bare TiN(100) versus amorphous Si3N4 with 4.3 NH2 and 4.3 NH per nm², initial uptake of RuO4 after the inhibitor thiophene (100 Pa; a layer with a one-molecule gap in each cell wherever it stays), precursor at 10 Pa
functional: transition-state theory on rev-vdW-DF2//r²SCAN+rVV10 (no better than guessing on published processes)
remark: this method missed its lab check on sticking probabilities; first steps on ideal surfaces, not a film's selectivity; one patch of a glass that a learned potential made; the slab has a lower form; this approach missed its lab check on selectivity
log10 of the uptake rate on TiN(100) over that on Si₃N₄ at 150 °C: 9.5
log10 of the uptake rate on TiN(100) over that on Si₃N₄ at 250 °C: 9.0